Simulation summary

r2SCAN run on beta-Si3N4 in P63/m, complex of a hydrogen interstitial and a titanium atom occupying a silicon lattice site, net charge -1 e (remark: such values missed their lab check) finished: mean initial-state N 1s binding energy shift of 2 atoms at 1.8 Å from the defect centre, relative to the pristine crystal = -1.46 eV, initial-state N 1s core-level binding-energy shift relative to the perfect crystal (single atom 2.4 Å from the defect center, lower value of the 2 inequivalent sites at that distance) = -0.81 eV, initial-state chemical shift of the nitrogen 1s binding energy, referenced to the perfect lattice, for the atom with the higher value of 2 distinct kinds lying 2.4 Å from the centre of the defect = -0.11 eV, N 1s XPS binding energy shift from the pristine host (initial-state approximation, one atom 2.6 Å away from the defect center) = -0.75 eV, N 1s XPS binding energy shift from the pristine host (initial-state approximation, one atom 2.7 Å away from the defect center) = -0.86 eV, mean initial-state N 1s binding energy shift of 2 atoms at 2.9 Å from the defect centre, relative to the pristine crystal = -0.53 eV